HISS predicts that Sc2Pd8Te [P4/mmm, No. 123] has an electronic DOS in a window of about ±0.4 eV centered on the Fermi energy of 0.196 states/eV per atom.

DFT (r2SCAN) gives a neutral Au vacancy in BaAuZn2Ga [I4mm] (25-atom cell) a mean outward relaxation of the nearest neighbours around the defect of 0.278 angstrom and a maximum atomic displacement in the host lattice of 0.288 angstrom.

DFT (PBEsol) predicts that a (110)-oriented surface of VWGe4 [P4/mmm, No. 123] (film thickness 9.3 Å) has an E_vac − E_F of 4.4 eV.

DFT (r2SCAN) predicts that the O_{N} defect in Mn8N [Fm-3m, No. 225] (substitution level 1/4) (remark: doubtful: the cells may be in different spin or electronic states, so their differences needn't come from the stated change) has an electronic DOS in a window of about ±0.4 eV centered on the Fermi energy of 0.730 states/eV per atom, a spin polarisation in the vicinity of the Fermi level of 6.02 %, a net spin magnetisation per cell of 10.85 Bohr magnetons and a largest atomic spin magnetic moment of 3.667 Bohr magnetons.